Calculated properties

Task: estimate the G0W0@ωB97X-D3(BJ)//ωB97X-D3(BJ) result for gaseous ZrCl3(hfac) (name: trichloro(hexafluoroacetylacetonato)zirconium) (remark: not checked against measurements).
Answer: ionisation energy of occupied level 31, counted from the highest, degenerate levels grouped 39.0 eV and ionisation energy of occupied level 32, counted from the highest, degenerate levels grouped 39.0 eV